crystal	symmetry	system	functional	remark	calculated energy band gap [eV]	measured
BaSr<sub>2</sub>NiO<sub>4</sub>	C2/c, monoclinic	pressure: 7.5 GPa	PBEsol+DMFT	-	2.91	-
ZrTiSn2C4	P3m1	-	HSE12s	-	1.78	-
Rb<sub>2</sub>HfBr<sub>4</sub>I<sub>2</sub>	C2/m, monoclinic	+2.4% [010] uniaxial strain	r²SCAN	-	3.15	-
Al2BP2As	P3m1	-	B3LYP	-	2.52	-
SbSO	I4/mmm	-	HISS	doubtful	0.63	-
HfMo5Ge2	P-4m2	-	PBEsol+DMFT	-	0.00	-
GeS<sub>2</sub>	Pnnm, orthorhombic	-	HSE06	-	0.71	GeS2 (phase not stated): band gap = 3.4 eV
MnNiCu<sub>2</sub>	I4/mmm, tetragonal	using the MnPtCu<sub>2</sub> cell parameters	HSE06	-	0.00	-